[transition-state theory on optB88-vdW//r2SCAN+rVV10 (no better than guessing on published processes)] bare Ru(0001) versus methylated amorphous SiO2 (SiOCH model) with 2.8 Si-CH3 per nm² and 1.4 OH per nm², initial uptake of tricarbonyl(1,3-cyclohexadiene)ruthenium after the inhibitor butylphosphonic acid (100 Pa; a full layer wherever it stays), at 10 Pa precursor (remark: r2SCAN+rVV10 missed its lab check on sticking probabilities; first steps on ideal surfaces, not a film's selectivity; one patch of a glass that a learned potential made; the slab may have a lower form; this approach missed its lab check on selectivity; uptake on Ru(0001) is rough; uptake on SiOCH may be too high): log10 of the uptake rate on Ru(0001) over that on SiOCH (150 °C) = -45.8, log10 of the uptake rate on Ru(0001) over that on SiOCH (250 °C) = -37.3